{"formula": "trigonal La₇YCo₃", "sg": "P3, no. 143", "xc": "LDA", "density of states within about 0.4 eV of the Fermi level [states/eV per atom]": 1.113}
{"formula": "monoclinic KHfO₃ (110) surface", "sg": "C2/c, no. 15", "case": "7.7 Å thick", "xc": "r2SCAN", "electron affinity [eV]": 0.78}
{"formula": "beta-chromium heminitride (101̄0) surface", "case": "12.3 Å thick", "xc": "LDA", "remark": "doubtful: it includes the strain energy of another functional's geometry", "surface energy [J/m²]": 3.11}
{"formula": "tetragonal In₄AsSb₃", "sg": "I4̄2m, no. 121", "case": "neutral As-on-Sb antisite (As_{Sb}) (site 1 of 2), supercell size: 32 atoms, reference: pure elements", "xc": "SevenNet-l3i5 (machine-learned potential)", "formation energy [eV]": -0.14}